Q: What does DD-r2SCAN give for interstitial Nb in diamond cubic Si (Fd-3m) (net spin 2 μB at charge +1 and 1 μB at charge 0) (remark: such values missed their lab check)?
A: The emission width at 0 K (electron capture at charge +1) is 0.10 eV and the emission width at 0 K (hole capture at charge 0) is 0.10 eV.

Task: estimate the r²SCAN result for a Tc atom occupying a Ga lattice site in wurtzite GaN (P6_3mc, no. 186) (total spin moment of 1 μB in the +1 charge state and 0 μB in the 0 charge state) (remark: such values missed their lab check).
Answer: emission width at 0 K (hole capture at charge 0) 0.39 eV

Q: What does r²SCAN give for a Rh atom occupying a Hf lattice site in monoclinic HfO2 (P2_1/c, no. 14) (spin-polarized, total moment 0 μB at charge state -3 and 1 μB at charge state -4, not the lowest-energy structure but a metastable one at charge state -3) (remark: a lower electronic state was found; one charge is never the lowest (negative U); the host also self-traps holes; such values missed their lab check)?
A: The emission width at 0 K (hole capture at charge -4) is 0.48 eV.

Task: estimate the DD-r2SCAN result for an As-site vacancy in ZB GaAs (total spin moment of 0 μB in the +1 charge state and 1 μB in the 0 charge state) (remark: one charge is never the lowest (negative U); such values missed their lab check).
Answer: emission width at 0 K (hole capture at charge 0) 0.13 eV

Q: What does DD-r2SCAN give for a Cr atom occupying an Al lattice site in α-Al2O3 (R-3c, no. 167) (total spin moment of 3 μB in the 0 charge state and 4 μB in the -1 charge state) (remark: such values missed their lab check)?
A: The emission width at 0 K (electron capture at charge 0) is 0.85 eV and the emission width at 0 K (hole capture at charge -1) is 0.81 eV.

Q: What does HISS give for a C self-interstitial in 4H-SiC (P6_3mc, no. 186) (total spin moment of 1 μB in the -1 charge state and 0 μB in the -2 charge state) (remark: such values missed their lab check)?
A: The emission width at 0 K (hole capture at charge -2) is 0.45 eV.

Task: estimate the r²SCAN result for a substitutional Cu atom in alpha-Ge (total spin moment of 2 μB in the -1 charge state and 1 μB in the -2 charge state) (remark: the spin is unsure; depends on the cell's size; such values missed their lab check).
Answer: emission width at 0 K (hole capture at charge -2) 0.04 eV

Task: estimate the DD-r2SCAN result for an interstitial Ir atom in beta-Si3N4 (P6_3/m, no. 176) (spin-polarized, total moment 1 μB at charge state -2 and 0 μB at charge state -3, not the lowest-energy structure but a metastable one at charge state -3) (remark: one charge is never the lowest (negative U); such values missed their lab check).
Answer: emission width at 0 K (electron capture at charge -2) 0.61 eV and emission width at 0 K (hole capture at charge -3) 0.56 eV

Q: What does DD-r2SCAN give for an In-site vacancy in bixbyite In2O3 (In site with O coordination number 6 and average bond distance 2.19 Å, supercell moment 2 μB for charge +1, 1 μB for charge 0) (remark: the same atoms are lower as another defect; such values missed their lab check)?
A: The emission width at 0 K (electron capture at charge +1) is 0.49 eV.

Task: estimate the HSE result for a W atom occupying a Zr lattice site in monoclinic ZrO2 (total spin moment of 2 μB in the 0 charge state and 3 μB in the -1 charge state) (remark: the host also self-traps holes; such values missed their lab check).
Answer: emission width at 0 K (hole capture at charge -1) 0.49 eV

Task: estimate the HISS result for Cd on Si's site in alpha-quartz SiO2 (P3221) (net spin 4 μB at charge +2 and 3 μB at charge +1, in a metastable form at charge +1) (remark: the same atoms are lower as another defect; the spin is unsure; such values missed their lab check).
Answer: emission width at 0 K (electron capture at charge +2) 0.60 eV

Q: What does HSE give for a Ga self-interstitial in monoclinic Ga1 In1 O4 Zn1 (P2/m, no. 10) (no cation disorder, net spin moment 1 μB in charge state +2 and 0 μB in charge state +1, charge state +2 being a metastable configuration) (remark: one charge is never the lowest (negative U); the same atoms are lower as another defect; such values missed their lab check)?
A: The emission width at 0 K (hole capture at charge +1) is 0.52 eV.

Q: What does HSE give for interstitial C in wurtzite AlN (P63mc) (net spin 1 μB at charge -1 and 0 μB at charge -2, in a metastable form at charge -1) (remark: such values missed their lab check)?
A: The emission width at 0 K (hole capture at charge -2) is 0.61 eV.

Task: estimate the r²SCAN result for a vacancy of Si next to interstitial F in zinc-blende SiGe (F-43m) (an ordered alloy, net spin 0 μB at charge +1 and 1 μB at charge 0) (remark: the same atoms are lower as another defect; such values missed their lab check).
Answer: emission width at 0 K (electron capture at charge +1) 0.06 eV